{"compound": "rosiaite (PbSb₂O₆)", "system": "(0001) surface", "method": "band alignment in G0W0 (on r2SCAN's bands)", "G₀W₀ ionisation potential (IP) [eV]": 6.71, "electron affinity χ of the lowest-energy surface from G_0W_0 [eV]": 2.76}
{"compound": "hexagonal YAuGe(101̄3) slab", "space_group": "P6₃mc, hexagonal", "method": "GGA-PBE", "surface energy γ [J/m²]": 1.1}
{"compound": "CuI with Zn impurities at 10^16 cm⁻³, grown at 350 °C under conditions corresponding to 0.69 on a scale from anion-poor (0) to anion-rich (1)", "method": "HSE (33% exact exchange) defect energies in mass action", "decimal logarithm of the hole number density per cubic centimetre": 19.93}
{"compound": "Sr2AlSbO6", "space_group": "Fm-3m", "system": "O vacancy", "method": "the study of a defect (r2SCAN, against HSE06's band edges)", "formation energy of the defect with the Fermi level at mid-gap, under growth conditions that favour it [eV]": 1.29}
{"compound": "+1%-strained surface of H₃CO–Si–Si–Br dimers", "method": "VASP (PBE, initial state)", "Si 2p core-level shift of the right atom [eV]": 0.57}
{"compound": "TlBiCl6", "space_group": "C2/m", "method": "vdW-DF3-opt2", "atomic volume [Å³/atom]": 28}
{"compound": "cubic ReBe₂", "space_group": "Fd3̄m, cubic", "method": "GGA-PBE", "atomic volume [Å³/atom]": 10}
{"compound": "orthorhombic Mo₄ReP₅", "space_group": "Amm2, orthorhombic", "method": "r²SCAN", "ρ [g/cm³]": 8.40, "energy relative to competing phases [meV per atom]": 36, "cohesive energy per atom [eV per atom]": 5.29, "total DOS at the Fermi energy [per eV per atom]": 0.32}
{"compound": "Ti2AlC MAX phase", "space_group": "P63/mmc", "method": "r²SCAN", "heat of formation [eV per atom]": -0.8}
{"compound": "trigonal Ag₂Cd₃", "space_group": "P3̄m1, trigonal", "method": "r2SCAN+rVV10", "magnetization M [Bohr magnetons per atom]": 0.0}
{"compound": "tetragonal MgZrCu₂Sn₂", "space_group": "P4̄m2, tetragonal", "method": "r²SCAN", "atomic volume [Å³/atom]": 20}
{"compound": "triclinic Na₂HfF₆", "space_group": "P1̄, triclinic", "method": "r²SCAN", "energy relative to competing phases [meV per atom]": 8}
{"compound": "orthorhombic LiSi₂N₃", "space_group": "Cmc2₁, orthorhombic", "method": "HSE", "computed minimum direct energy gap [eV]": 6.97}
{"compound": "alpha-ZrNI", "method": "r2SCAN+rVV10", "heat of formation [eV per atom]": -1.7}
{"compound": "Hf3Be4H", "space_group": "Imm2", "method": "r²SCAN", "magnetization M [Bohr magnetons per atom]": 0.0}
{"compound": "α-quartz SiO₂ with 2 extra O and 2 extra H (configuration 093488)", "method": "r²SCAN", "energy difference ΔE with respect to the starting configuration [eV]": 0.07}